Simulation summary

GGA-PBEsol gives NiSi2 in Fm-3m, no. 225 (shear strain of +4.5% between the [001] and [110] directions) (remark: without LO-TO splitting) a highest phonon wavenumber at q = 0 (without LO–TO splitting) of 346 cm-1.

LDA gives Al2RuNi in P4/mmm, no. 123 an E_f of -0.73 eV per atom.

r²SCAN gives HfNbTiN3 in I4mm (on the lattice of HfZrTiN3) a N(E) within ~0.2 eV of EF of 0.339 states/eV per atom, an unscreened plasma energy averaged over polarisation directions of 6.862 eV, an intraband plasma energy for polarisation parallel to the basal plane of 8.299 eV, a Drude plasma energy ħω_p along the c axis of 1.871 eV, a direction-averaged ρλ of 8.343 10⁻¹⁶ Ω m² and a (ρλ)_ab of 5.757 10⁻¹⁶ Ω m².

PET-OMAD-S (machine-learned potential) predicts that Sn4SbAs3 in Pm-3m, no. 221 has a B0 of 65 GPa.